Simulation summary

H-decorated B_Ge near the (001) Ge–GeO$_2$ interface, located in Ge, interface 1 at a distance of 3.6 Å / r²SCAN (remark: one site in one model; the same calculation in HSE06 missed its lab check) / transition level above valence band of Ge (0/-1) 0.26 eV
vacant Ge site near the boundary between SiO$_2$ and a Ge(001) substrate, 7.7 Å into Ge from interface 1, 4-fold Ge-coordinated site / TASK (remark: one site in one model; not converged with the cell's size; the same calculation in HSE06 missed its lab check) / transition level above valence band of Ge (-1/-2) 0.16 eV / transition level above valence band of Ge (-2/-3) 0.64 eV
O vacancy with 2 H atoms added near the interface between HfO$_2$ and Ge(001), 0.4 Å inside the amorphous HfO$_2$ layer from interface 1, the top (001) Ge face / HISS (remark: one site in one model; one charge is only metastable; the passivant doesn't stay bonded at the defect; an unsure charge correction; the same calculation in HSE06 missed its lab check) / transition level above valence band of Ge (+3/+2) -0.30 eV